Computed values

| Formula | Symmetry | Case | Theory | Specific surface energy [J m-2] |
|---|---|---|---|---|
| orthorhombic Ho₂CuS | Cmcm | (101) facet | r²SCAN | 1.01 |
| orthorhombic Ca₃Au₃In | Pnma | (102) facet | GGA-PBEsol | 0.89 |